Crystal	Theory	Remark	E$_{ad}$, free-atom reference (negative for exothermic adsorption) [eV]
a single Mn adatom on monolayer h-BN	GGA-PBEsol	the same calculation in r2SCAN+rVV10 missed its lab check on metal adatoms	-0.082
a single Al adatom on Ru(0001) under 3% of biaxial tension	GGA-PBEsol	the same calculation in r2SCAN+rVV10 missed its lab check on metal adatoms	-4.741
Sn adatom on Ir(111)	GGA-PBEsol	the same calculation in r2SCAN+rVV10 missed its lab check on metal adatoms	-4.971
adsorbed Cu monomer on compressively strained Ag(111) (3%, biaxial)	RPBE	the same calculation in r2SCAN+rVV10 missed its lab check on metal adatoms	-1.831
individual osmium atom on otherwise adsorbate-free W$_{2}$N(001) with a tetragonal β-Mo$_{2}$N-type lattice	RPBE	the same calculation in r2SCAN+rVV10 missed its lab check on metal adatoms; the adatom is metastable, as it's lower once it enters or rearranges the surface; the surface is metastable, as it has a lower form	-5.983
Nb adatom on Ta(100)	GGA-PBEsol	the same calculation in r2SCAN+rVV10 missed its lab check on metal adatoms	-7.111
Zn adatom on Rh(110)	r2SCAN+rVV10	this method missed its lab check on metal adatoms; the slab's magnetism may be an artefact	-2.669
single Mo adatom on Mg-substituted Al(111) (Mg in 1/4 of the top layer)	GGA-PBEsol	the same calculation in r2SCAN+rVV10 missed its lab check on metal adatoms; the adatom is metastable, as it's lower once it enters or rearranges the surface; functionals disagree on its spin; the added element's arrangement is assumed	-4.001
single adsorbed Zr atom on θ-TaN(0001) bearing a full NH layer at the next N positions	r2SCAN+rVV10	this method missed its lab check on metal adatoms; it has partly or wholly broken a bond of the surface; the program warned about an electronic state; the slab's magnetism may be an artefact; an idealized termination	-7.434
single gallium adatom on bare TiN(111) ending in Ti	RPBE	the same calculation in r2SCAN+rVV10 missed its lab check on metal adatoms; the program warned about an electronic state; the slab's magnetism may be an artefact	-2.871
isolated Ni adatom on clean β-Si$_{3}$N$_{4}$(0001)	r2SCAN+rVV10	this method missed its lab check on metal adatoms; functionals disagree on its spin; the surface is metastable, as it has a lower form	-4.461
S adatom on Zr(0001)	GGA-PBEsol	not checked against measurements	-7.003
Zn_1 on clean InP(110)	GGA-PBEsol	the same calculation in r2SCAN+rVV10 missed its lab check on metal adatoms; the adatom is metastable, as it's lower once it enters or rearranges the surface	-1.010
Cr_1 on clean MgO(100)	r2SCAN+rVV10	this method missed its lab check on metal adatoms	-0.697
single Co adatom on a single pseudomorphic layer of Cu on Pt(111)	GGA-PBEsol	the same calculation in r2SCAN+rVV10 missed its lab check on metal adatoms; it's partly embedded in the top layer; the added element's arrangement is assumed	-3.721
a single O adatom on bare β-Mo2N(001)	RPBE	not checked against measurements	-5.671
S_1 on clean TaC(100)	RPBE	not checked against measurements	-3.804
W adatom on Pd(100)	r2SCAN+rVV10	this method missed its lab check on metal adatoms; the adatom is metastable, as it's lower once it enters or rearranges the surface; the slab's magnetism may be an artefact	-6.667
one Ga adatom on Si(111):Cl (one Cl on each surface Si)	rev-vdW-DF2	the same calculation in r2SCAN+rVV10 missed its lab check on metal adatoms	-1.602
Os adatom on W(100)	GGA-PBEsol	the same calculation in r2SCAN+rVV10 missed its lab check on metal adatoms	-9.305
single W adatom on Sb-substituted Cu(111) (Sb in 1/4 of the top layer)	GGA-PBEsol	the same calculation in r2SCAN+rVV10 missed its lab check on metal adatoms; the adatom is metastable, as it's lower once it enters or rearranges the surface; functionals disagree on its spin; the added element's arrangement is assumed	-4.154
isolated Ta adatom on Au(111) under 1.5% biaxial tensile strain	r2SCAN+rVV10	this method missed its lab check on metal adatoms; the adatom is metastable, as it's lower once it enters or rearranges the surface	-4.712
individual rhenium adatom on the surface of monolayer 1T-SnS$_{2}$	GGA-PBEsol	the same calculation in r2SCAN+rVV10 missed its lab check on metal adatoms; the adatom is metastable, as it's lower once it enters or rearranges the surface	-6.039
W adatom on V(110)	GGA-PBEsol	the same calculation in r2SCAN+rVV10 missed its lab check on metal adatoms	-7.211